Computed values

[r2SCAN] rhombohedral Sc2AsS (R-3m): density = 4.27 g/cm³, energy above competing phases = 6 meV/atom, cohesive energy = 5.34 eV/atom, states at Fermi level = 0.37 per eV per atom
[r2SCAN+rVV10] orthorhombic KGaSb3As (Pnma): magnetic moment = 0.00 μB per atom